- BaAgSi (Immm), (100) surface, 4.5 Å film: r²SCAN surface energy 0.71 J/m²
- Ba4AgIn (P4/mmm), (101) surface, 7.9 Å film: HISS (remark: doubtful: it includes the strain energy of another functional's geometry) surface energy 0.36 J/m²